Computed values

Within PET-OMAD-S (machine-learned potential), Ga<sub>6</sub>Al<sub>3</sub>As<sub>5</sub>TeSb<sub>3</sub> (space group P3) (distant dopant pair) is found to have an interaction energy of the pair (negative for attraction) of 0.133 eV.